{"formula": "BaCa4Rh2", "sg": "Ima2", "xc": "r2SCAN", "plasma frequency [eV]": 2.28, "rms Fermi velocity [×10⁵ m/s]": 3.38, "resistivity times mean free path [×10⁻¹⁶ Ω m²]": 33.6, "lowest plasma frequency [eV]": 1.63, "highest plasma frequency [eV]": 2.85, "resistivity times mean free path along best axis [×10⁻¹⁶ Ω m²]": 22.0}
{"formula": "AgAuCuZn2", "sg": "Cmcm", "xc": "r2SCAN", "plasma frequency [eV]": 7.45, "rms Fermi velocity [×10⁵ m/s]": 11.4, "resistivity times mean free path [×10⁻¹⁶ Ω m²]": 10.5, "lowest plasma frequency [eV]": 6.84, "highest plasma frequency [eV]": 7.84, "resistivity times mean free path along best axis [×10⁻¹⁶ Ω m²]": 9.49}
{"formula": "BRh6Th2", "sg": "Fm-3m", "xc": "r2SCAN", "plasma frequency [eV]": 4.70, "rms Fermi velocity [×10⁵ m/s]": 4.28, "resistivity times mean free path [×10⁻¹⁶ Ω m²]": 10.8, "spin polarisation of current [%]": -20}
{"formula": "CGe2Sc2Y2", "sg": "I4/mmm", "xc": "r2SCAN", "plasma frequency [eV]": 1.13, "rms Fermi velocity [×10⁵ m/s]": 4.54, "resistivity times mean free path [×10⁻¹⁶ Ω m²]": 190, "lowest plasma frequency [eV]": 0.90, "highest plasma frequency [eV]": 1.50, "resistivity times mean free path along best axis [×10⁻¹⁶ Ω m²]": 122}
{"formula": "TaNiRhPt", "sg": "I-4m2", "xc": "r2SCAN", "plasma frequency [eV]": 4.52, "rms Fermi velocity [×10⁵ m/s]": 3.95, "resistivity times mean free path [×10⁻¹⁶ Ω m²]": 11.2, "lowest plasma frequency [eV]": 4.29, "highest plasma frequency [eV]": 4.96, "resistivity times mean free path along best axis [×10⁻¹⁶ Ω m²]": 9.08}
{"formula": "Au2CeLa2Si4Zn2", "sg": "Immm", "xc": "r2SCAN", "plasma frequency [eV]": 2.75, "rms Fermi velocity [×10⁵ m/s]": 4.09, "resistivity times mean free path [×10⁻¹⁶ Ω m²]": 30.2, "lowest plasma frequency [eV]": 1.84, "highest plasma frequency [eV]": 3.20, "resistivity times mean free path along best axis [×10⁻¹⁶ Ω m²]": 21.0}
{"formula": "N5Ti4", "sg": "I4/m", "xc": "r2SCAN", "plasma frequency [eV]": 3.53, "rms Fermi velocity [×10⁵ m/s]": 4.68, "resistivity times mean free path [×10⁻¹⁶ Ω m²]": 18.9, "lowest plasma frequency [eV]": 3.40, "highest plasma frequency [eV]": 3.77, "resistivity times mean free path along best axis [×10⁻¹⁶ Ω m²]": 17.6}
{"formula": "FeMn2Ti", "sg": "F-43m", "xc": "r2SCAN", "plasma frequency [eV]": 1.00, "rms Fermi velocity [×10⁵ m/s]": 1.95, "resistivity times mean free path [×10⁻¹⁶ Ω m²]": 108, "spin polarisation of current [%]": -72}
{"formula": "S2TeV", "sg": "P2/m", "xc": "r2SCAN+rVV10", "plasma frequency [eV]": 3.95, "rms Fermi velocity [×10⁵ m/s]": 5.97, "resistivity times mean free path [×10⁻¹⁶ Ω m²]": 25.4, "lowest plasma frequency [eV]": 0.84, "highest plasma frequency [eV]": 6.01, "resistivity times mean free path along best axis [×10⁻¹⁶ Ω m²]": 14.3}
{"formula": "Sr2Ga2Al", "sg": "C2/m", "xc": "r2SCAN", "plasma frequency [eV]": 2.66, "rms Fermi velocity [×10⁵ m/s]": 4.02, "resistivity times mean free path [×10⁻¹⁶ Ω m²]": 29.4, "lowest plasma frequency [eV]": 1.68, "highest plasma frequency [eV]": 3.48, "resistivity times mean free path along best axis [×10⁻¹⁶ Ω m²]": 18.1}
{"formula": "VW", "sg": "P21/m", "xc": "r2SCAN", "plasma frequency [eV]": 6.72, "rms Fermi velocity [×10⁵ m/s]": 5.25, "resistivity times mean free path [×10⁻¹⁶ Ω m²]": 6.54, "lowest plasma frequency [eV]": 6.26, "highest plasma frequency [eV]": 7.29, "resistivity times mean free path along best axis [×10⁻¹⁶ Ω m²]": 5.60}
{"formula": "GaMg4Sn3Sr2", "sg": "P-4m2", "xc": "r2SCAN", "plasma frequency [eV]": 3.87, "rms Fermi velocity [×10⁵ m/s]": 7.19, "resistivity times mean free path [×10⁻¹⁶ Ω m²]": 26.7, "lowest plasma frequency [eV]": 1.00, "highest plasma frequency [eV]": 4.68, "resistivity times mean free path along best axis [×10⁻¹⁶ Ω m²]": 18.5}
{"formula": "CuPd4Zn8", "sg": "Pmm2", "xc": "r2SCAN", "plasma frequency [eV]": 6.00, "rms Fermi velocity [×10⁵ m/s]": 8.85, "resistivity times mean free path [×10⁻¹⁶ Ω m²]": 12.8, "lowest plasma frequency [eV]": 5.24, "highest plasma frequency [eV]": 7.18, "resistivity times mean free path along best axis [×10⁻¹⁶ Ω m²]": 9.24}
{"formula": "SSb2Sc2Sr2", "sg": "I4/mmm", "xc": "r2SCAN+rVV10", "plasma frequency [eV]": 2.27, "rms Fermi velocity [×10⁵ m/s]": 2.86, "resistivity times mean free path [×10⁻¹⁶ Ω m²]": 30.7, "lowest plasma frequency [eV]": 1.38, "highest plasma frequency [eV]": 2.60, "resistivity times mean free path along best axis [×10⁻¹⁶ Ω m²]": 24.0}
{"formula": "Au4Sn2Sr3", "sg": "C2/m", "xc": "r2SCAN", "plasma frequency [eV]": 3.59, "rms Fermi velocity [×10⁵ m/s]": 5.31, "resistivity times mean free path [×10⁻¹⁶ Ω m²]": 21.7, "lowest plasma frequency [eV]": 2.42, "highest plasma frequency [eV]": 4.83, "resistivity times mean free path along best axis [×10⁻¹⁶ Ω m²]": 11.8}
{"formula": "Nb5Rh", "sg": "Cmmm", "xc": "r2SCAN", "plasma frequency [eV]": 5.74, "rms Fermi velocity [×10⁵ m/s]": 5.26, "resistivity times mean free path [×10⁻¹⁶ Ω m²]": 8.52, "lowest plasma frequency [eV]": 5.48, "highest plasma frequency [eV]": 6.18, "resistivity times mean free path along best axis [×10⁻¹⁶ Ω m²]": 7.63}
{"formula": "Ir3PdGe4", "sg": "Pm", "xc": "r2SCAN", "plasma frequency [eV]": 3.84, "rms Fermi velocity [×10⁵ m/s]": 5.64, "resistivity times mean free path [×10⁻¹⁶ Ω m²]": 20.4, "lowest plasma frequency [eV]": 2.10, "highest plasma frequency [eV]": 5.52, "resistivity times mean free path along best axis [×10⁻¹⁶ Ω m²]": 10.7}
{"formula": "FePt4Au", "sg": "P4/mmm", "xc": "r2SCAN", "plasma frequency [eV]": 6.79, "rms Fermi velocity [×10⁵ m/s]": 6.78, "resistivity times mean free path [×10⁻¹⁶ Ω m²]": 7.83, "lowest plasma frequency [eV]": 4.61, "highest plasma frequency [eV]": 7.65, "resistivity times mean free path along best axis [×10⁻¹⁶ Ω m²]": 6.03}
{"formula": "Li5Sn2", "sg": "R-3m", "xc": "r2SCAN", "plasma frequency [eV]": 4.24, "rms Fermi velocity [×10⁵ m/s]": 8.93, "resistivity times mean free path [×10⁻¹⁶ Ω m²]": 25.0, "lowest plasma frequency [eV]": 3.89, "highest plasma frequency [eV]": 4.40, "resistivity times mean free path along best axis [×10⁻¹⁶ Ω m²]": 23.7}
{"formula": "C3Mn2Ti4Zn3", "sg": "C2/c", "xc": "r2SCAN", "plasma frequency [eV]": 2.50, "rms Fermi velocity [×10⁵ m/s]": 2.87, "resistivity times mean free path [×10⁻¹⁶ Ω m²]": 25.0, "lowest plasma frequency [eV]": 1.39, "highest plasma frequency [eV]": 3.03, "resistivity times mean free path along best axis [×10⁻¹⁶ Ω m²]": 18.1}
{"formula": "γ-brass Ir2Zn11", "xc": "r2SCAN", "plasma frequency [eV]": 4.03, "rms Fermi velocity [×10⁵ m/s]": 5.68, "resistivity times mean free path [×10⁻¹⁶ Ω m²]": 18.0}
{"formula": "Al2Ni2Zn", "sg": "P4/mbm", "xc": "r2SCAN", "plasma frequency [eV]": 4.89, "rms Fermi velocity [×10⁵ m/s]": 7.34, "resistivity times mean free path [×10⁻¹⁶ Ω m²]": 15.8, "lowest plasma frequency [eV]": 4.83, "highest plasma frequency [eV]": 5.02, "resistivity times mean free path along best axis [×10⁻¹⁶ Ω m²]": 13.3}
{"formula": "CaS8Zr4", "sg": "C2/m", "xc": "r2SCAN", "plasma frequency [eV]": 2.77, "rms Fermi velocity [×10⁵ m/s]": 4.16, "resistivity times mean free path [×10⁻¹⁶ Ω m²]": 27.8, "lowest plasma frequency [eV]": 0.23, "highest plasma frequency [eV]": 3.43, "resistivity times mean free path along best axis [×10⁻¹⁶ Ω m²]": 18.1}
{"formula": "Mg2Au2In", "sg": "P4/mbm", "xc": "r2SCAN", "plasma frequency [eV]": 6.86, "rms Fermi velocity [×10⁵ m/s]": 11.4, "resistivity times mean free path [×10⁻¹⁶ Ω m²]": 12.5, "lowest plasma frequency [eV]": 6.72, "highest plasma frequency [eV]": 7.13, "resistivity times mean free path along best axis [×10⁻¹⁶ Ω m²]": 11.5}